DFT results

Compound, Case, Method, Remark, Result
a-HfO2 with an OH site density of 6.7 sites/nm², "reaction HfCl4 → HfCl3* + Cl* at a full inhibitor layer of FC6H4NH2 (bound by FC6H4NH2 + OH* → C6H5NF* + H2O; 3.3 per nm²), supercell area 1.19 nm², p_gas = 10 Pa", transition-state theory on ωB97M-V//r2SCAN+rVV10, "not checked against measurements; from a constrained structure, not a true saddle; one patch of a glass that a learned potential made; the top may be a constrained point on the way into the layer; the top of the way in, as none of the reaction's own was located; with estimated vibrations", "log10 of the surface reaction rate constant relative to the adsorbed state, k in s⁻¹, T = 250 °C 5.2"
clean W(110) surface, "reaction [C6H6N]* + Hf(MeCp)2Me(OMe) → Me* + [C6H6N]Hf(MeCp)2(OMe)* (Hf(MeCp)2Me(OMe) = methoxo(methyl)bis(methylcyclopentadienyl)hafnium) at a full inhibitor layer of aniline (bound by aniline → C6H6N* + ½ H2; 2.7 per nm²), supercell area 1.48 nm², p_gas = 10 Pa", transition-state theory on rev-vdW-DF2//r2SCAN+rVV10, not checked against measurements; an unconfirmed saddle; with estimated vibrations, "log10 of the surface reaction rate constant relative to the adsorbed state, k in s⁻¹, T = 250 °C -2.0"
hexagonal La2O3(0001) surface with a hydroxyl density of 10.0 OH/nm², "reaction HfCl4 → HfCl3* + Cl* at a full inhibitor layer of butanethiol (bound by BuSH + OH* → C4H9S* + H2O; 5.8 per nm²), supercell area 1.20 nm², p_gas = 10 Pa", transition-state theory on rev-vdW-DF2//r2SCAN+rVV10, "not checked against measurements; an unconfirmed saddle; the inhibitors move aside, over an unknown barrier; the slab has a lower form; the surface has many forms, and lower ones may exist; with estimated vibrations", "log10 of the surface reaction rate constant relative to the adsorbed state, k in s⁻¹, T = 250 °C -13.1"
bare TiN(100), "reaction MoCl5 → MoCl4* + Cl* at a full inhibitor layer of methanesulfonic acid (bound by MeSO3H → CH3SO3* + ½ H2; 5.6 per nm²), 1.78 nm² cell, gas at 10 Pa", transition-state theory on rev-vdW-DF2//r2SCAN+rVV10, "not checked against measurements; from a constrained structure, not a true saddle; the adsorbed precursor is ionized, so this holds only at about one per cell; with estimated vibrations", "log10 of the surface reaction rate constant relative to the adsorbed state, k in s⁻¹, T = 400 °C -23.2"
a-SiO2 with an OH site density of 4.1 sites/nm², "reaction O-[C10H23Si]* + Hf(NMe2)4 → O-Hf(NMe2)3* + [C10H23Si]NMe2 (Hf(NMe2)4 = tetrakis(dimethylamido)hafnium) at a full inhibitor layer of (dimethylamino)dimethyl(octyl)silane (bound by SiMe2(nOct)(NMe2) + H* → SiC10H23* + C2H7N; 2.8 per nm²), less one molecule per cell,, supercell area 1.45 nm², p_gas = 10 Pa", transition-state theory on HSE06-D3(BJ)//r2SCAN+rVV10, not checked against measurements; a higher saddle may lie on the way; an unconfirmed saddle; one patch of a glass that a learned potential made; the reference layer relaxed to a lower form; the slab has a lower form; with estimated vibrations, "log10 of the surface reaction rate constant relative to the adsorbed state, k in s⁻¹, T = 250 °C -16.1"
"β-Si3N4(0001) with 6.0 OH and 6.0 NH per nm², carrying the product of O-H* + RuCpEt(CO)2 → O-Ru(C5H5)(CO)2* + C2H6", "reaction Ru(C5H5)(CO)2* + H2 → RuH(CO)2* + CpH, 1.50 nm² cell, gas at 10 Pa", transition-state theory on rev-vdW-DF2//r2SCAN+rVV10, not checked against measurements; a lower path may exist; the slab has a lower form; with estimated vibrations, "log10 of the surface reaction rate constant relative to the adsorbed state, k in s⁻¹, T = 250 °C -6.8"
a-Al2O3 with an OH site density of 7.2 sites/nm², "reaction O-H* + WOCl4 → O-WOCl3* + HCl at a full inhibitor layer of aniline (bound by aniline + OH* → C6H6N* + H2O; 4.5 per nm²), supercell area 1.11 nm², p_gas = 10 Pa", transition-state theory on rev-vdW-DF2//r2SCAN+rVV10, "not checked against measurements; from a constrained structure, not a true saddle; its electronic state is in doubt; one patch of a glass that a learned potential made; the slab has a lower form; with estimated vibrations", "log10 of the surface reaction rate constant relative to the adsorbed state, k in s⁻¹, T = 400 °C -19.2"
clean Cu(111) surface, "reaction Si2Cl6 → Si2Cl5* + Cl* at a full inhibitor layer of aniline (bound by aniline → C6H6N* + ½ H2; 5.4 per nm²), less one molecule per cell,, supercell area 1.48 nm², p_gas = 10 Pa", transition-state theory on optB88-vdW//r2SCAN+rVV10, "not checked against measurements; an unconfirmed saddle; the inhibitors move aside, over an unknown barrier; with estimated vibrations", "log10 of the surface reaction rate constant relative to the adsorbed state, k in s⁻¹, T = 400 °C -4.4"
wurtzite ZnO(0001) surface hydroxylated with 5.6 OH/nm² at bridging sites, "reaction O-[C3H9Si]* + Hf(NMe2)4 → O-Hf(NMe2)3* + [C3H9Si]NMe2 (Hf(NMe2)4 = tetrakis(dimethylamido)hafnium) at a full inhibitor layer of (dimethylamino)trimethylsilane (bound by SiMe3(NMe2) + H* → SiC3H9* + C2H7N; 2.8 per nm²), less one molecule per cell,, supercell area 1.44 nm², p_gas = 10 Pa", transition-state theory on optB88-vdW//r2SCAN+rVV10, not checked against measurements; an unconfirmed saddle; the polar slab has an unscreened field; with estimated vibrations, "log10 of the surface reaction rate constant relative to the adsorbed state, k in s⁻¹, T = 250 °C -1.6"
Si0.5Ge0.5(100)(2×1) at 1 ML H coverage (one H on each dimer atom), "reaction GeCl4 → GeCl3* + Cl* (opening one of the surface's Si-Ge bonds), supercell area 1.22 nm², p_gas = 10 Pa", transition-state theory on HSE06-D3(BJ)//r2SCAN+rVV10, r2SCAN+rVV10 missed its lab check on sticking probabilities; a lower path may exist; an upper limit; one random arrangement of the alloy; other bonds change too; with estimated vibrations, "log10 of the surface reaction rate constant relative to the adsorbed state, k in s⁻¹, T = 250 °C -3.3"
"hydroxylated ZrO2(-111) in the monoclinic phase, with 4.5 bridging OH/nm²", "reaction MoCl5 → MoCl4* + Cl* at a full inhibitor layer of acetylacetone (enol) (bound by Hacac + OH* → C5H7O2* + H2O; 3.0 per nm²), supercell area 1.33 nm², p_gas = 10 Pa", transition-state theory on rev-vdW-DF2//r2SCAN+rVV10, "not checked against measurements; from a constrained structure, not a true saddle; the adsorbed precursor is ionized, so this holds only at about one per cell; the inhibitors move aside, over an unknown barrier; the top may be a constrained point on the way into the layer; with estimated vibrations", "log10 of the surface reaction rate constant relative to the adsorbed state, k in s⁻¹, T = 400 °C -1.3"
"clean NiSi(010) (Pnma setting, b the shortest axis)", "reaction [C4H9S]* + Ru(EtCp)2 → EtCp* + [C4H9S]Ru(EtCp) (Ru(EtCp)2 = bis(ethylcyclopentadienyl)ruthenium) at a full inhibitor layer of butanethiol (bound by BuSH → C4H9S* + H*; 4.4 per nm²), supercell area 1.13 nm², p_gas = 10 Pa", transition-state theory on optB88-vdW//r2SCAN+rVV10, "not checked against measurements; from a constrained structure, not a true saddle; the slab has a lower form; with estimated vibrations", "log10 of the surface reaction rate constant relative to the adsorbed state, k in s⁻¹, T = 250 °C -37.8"
a-TiO2 (4.1 OH/nm²) bearing O-Ru(C6H6)(chd·H)* formed by O-H* + Ru(C6H6)(chd) → O-Ru(C6H6)(chd·H)*, "reaction Ru(C6H6)(chd·H)* + H2 → RuH(C6H6)(chd·H)* + H* (with that H on an atom that held the fragment), supercell area 1.46 nm², p_gas = 10 Pa", transition-state theory on HSE06-D3(BJ)//r2SCAN+rVV10, not checked against measurements; a lower path may exist; one patch of a glass that a learned potential made; with estimated vibrations, "log10 of the surface reaction rate constant relative to the adsorbed state, k in s⁻¹, T = 250 °C 2.3"
w-CoO(0001) with a bridging OH density of 5.7 × 10¹⁴ cm⁻² (Co native oxide model), "reaction O-H* + Hf(NMe2)4 → O-Hf(NMe2)3* + HNMe2 (Hf(NMe2)4 = tetrakis(dimethylamido)hafnium) at a full inhibitor layer of ethanol (bound by EtOH + OH* → C2H5O* + H2O; 5.7 per nm²), less one molecule per cell,, supercell area 1.40 nm², p_gas = 10 Pa", transition-state theory on HSE06-D3(BJ)//r2SCAN+rVV10, not checked against measurements; with estimated vibrations, "log10 of the surface reaction rate constant relative to the adsorbed state, k in s⁻¹, T = 250 °C -6.6"
bare Mo(110), "reaction Al(iBu)3 → Al(iBu)2* + iBu* (Al(iBu)3 = triisobutylaluminium) at a full inhibitor layer of butanethiol (bound by BuSH → C4H9S* + ½ H2; 5.9 per nm²), 1.54 nm² cell, gas at 10 Pa", transition-state theory on optB88-vdW//r2SCAN+rVV10, "not checked against measurements; a surface atom is drawn up, over an unknown barrier; from a constrained structure, not a true saddle; its electronic state is in doubt; the inhibitors move aside, over an unknown barrier; with estimated vibrations", "log10 of the surface reaction rate constant relative to the adsorbed state, k in s⁻¹, T = 250 °C -68.4"
bare cubic-phase TaN(100) with a distortion, "reaction Ru(dmbd)(CO)3 → RuC9H10O3* (in which its C bonds to the surface's N; Ru(dmbd)(CO)3 = tricarbonyl(2,3-dimethylbutadiene)ruthenium), supercell area 1.54 nm², p_gas = 10 Pa", transition-state theory on optB88-vdW//r2SCAN+rVV10, r2SCAN+rVV10 missed its lab check on sticking probabilities; a structure isn't fully relaxed; includes a rearrangement of the surface; its electronic state is in doubt; the adsorbed molecule has a nearly broken bond; the ideal slab's distortion is peculiar to this cell; with estimated vibrations, "log10 of the surface reaction rate constant relative to the adsorbed state, k in s⁻¹, T = 250 °C 0.0"
disordered RuO2 on Ru(0001) with an OH density of 3.8 nm⁻² (ruthenium native-oxide model), "reaction Ru(chd)(CO)3 → Ru(CO)3* + chd* (Ru(chd)(CO)3 = tricarbonyl(1,3-cyclohexadiene)ruthenium), supercell area 1.57 nm², p_gas = 10 Pa", transition-state theory on rev-vdW-DF2//r2SCAN+rVV10, "this method missed its lab check on sticking probabilities; a lower, reacted state exists; its electronic state is in doubt; one patch of a glass that a learned potential made; the saddle may be that of another motion; with estimated vibrations", "log10 of the surface reaction rate constant relative to the adsorbed state, k in s⁻¹, T = 250 °C -4.3"
clean Co(0001) surface, "reaction C6H9* + H2 → hexyne + H* at a full inhibitor layer of 3-hexyne (bound by hexyne → C6H9* + ½ H2; 3.4 per nm²), supercell area 1.47 nm², p_gas = 10 Pa", transition-state theory on optB88-vdW//r2SCAN+rVV10, r2SCAN+rVV10 missed its lab check on layers' densities and losses; a higher saddle may lie on the way; a lower path may exist, "log10 of the surface reaction rate constant relative to the adsorbed state, k in s⁻¹, T = 250 °C 10.3; log10 kr (reverse reaction, kr in s⁻¹) at 250 °C 8.7; decadic logarithm of the reaction probability per incident molecule at 250 °C -6.1"